First-principles data

| Formula | Space group | Functional | Result |
|---|---|---|---|
| HfF4 | P42/m | DFT-r2SCAN | mean Hf Bader volume 9.1 Å³; mean F Bader volume 12.4 Å³ |
| TiV2AuN | P4/mmm, No. 123 | DFT-r2SCAN | mean Ti Bader volume 9.4 Å³; mean V Bader volume 10.4 Å³; mean Au Bader volume 25.3 Å³; mean N Bader volume 10.3 Å³ |
| Sc2Ir3Al9 | Cmcm, No. 63 | DFT-r2SCAN | mean Sc Bader volume 11.8 Å³; mean Ir Bader volume 39.1 Å³; mean Al Bader volume 9.0 Å³ |
| RhCuAuZn | Pmmm, No. 47 | DFT-r2SCAN | mean Rh Bader volume 16.1 Å³; mean Cu Bader volume 11.0 Å³; mean Au Bader volume 18.0 Å³; mean Zn Bader volume 10.7 Å³ |